First-principles data

antimony trisulfide, atomically thin sheet, uniaxial strain of -1.6% parallel to the shortest primitive vector; PBEsol+D3; conduction band minimum below the vacuum level 4.1 eV
YI3, sheet; r2SCAN; conduction band minimum below the vacuum level 3.7 eV